Y-Cu-Al compound Y2CuAl3 (Cm, #8), (010) surface plane, 4.4 Å thin film / r2SCAN / theoretical energy band gap 0.0 eV
potassium copper cobalt hydride (K2CuCoH6), film, in (11-20) orientation,, roughly 11 angstroms thick, using the ordered phase's crystallographic axes / PBEsol / theoretical energy band gap 0.9 eV
NaKGe2As2, film, in (11-20) orientation,, about 8 Å thick, with indium in place of the outermost sodium / HSE12s / theoretical energy band gap 0.9 eV
Li-Mo-Os-Al compound LiMoOsAl (F-43m, #216), (110) surface plane, 8.5 Å thin film / PBEsol+DMFT / theoretical energy band gap 0.0 eV